DFT results

compound	symmetry	system	method	remark	EA [eV]	observed
lithium bromide	-	(001) thin film, about 14 Å thick, with Cu for the outermost Li	PBE+D3(BJ)	-	4.0	-
(11-20) Al2NP surface	P3m1, No. 156	8.6 Å film	HSE06	-	3.5	-
Hf2ZrTiN4Br4	Fmm2, No. 42	isolated sheet, 2 layers	HSEsol	doubtful	4.9	-
(110) HfSnS4 surface	Imma, No. 74	10.4 Å film	PBE	-	5.2	-
Cu2GeSe3	Cc	(010) surface, 11.9 Å film	r2SCAN+rVV10	-	4.6	-
Sr2ZrTiO6	I4/m	(100) surface, 11.2 Å film	PBE	-	3.1	-
diamond cubic Si	Fd-3m	(110) surface, 5.8 Å film, hydrogen-capped	revTPSS	-	3.4	-
GeP	C2/m	sheet, 2 layers	PBE+rVV10L	doubtful: the k-mesh, or the interpolation on it, may be too coarse	4.4	-
(10-10) wurtzite zinc telluride surface	P63mc, No. 186	11.1 Å film	PBEsol	-	3.5	ZnTe (F-43m): electron affinity 3.5 eV (300 K)
(110) rock salt lead selenide surface	-	11.0 Å film	HSE06	-	4.2	PbSe (Fm-3m): electron affinity 4.2 eV
quartz (silica)	P3221, No. 154	(0001) facet, 9.1 Å film	PBE0@PBE	-	3.8	SiO2 (phase not stated): electron affinity 0.9 eV
(010) tantalum pentoxide surface	Cmmm, No. 65	19.7 Å film	PBE	-	4.6	Ta2O5 (phase not stated): electron affinity 3.3 eV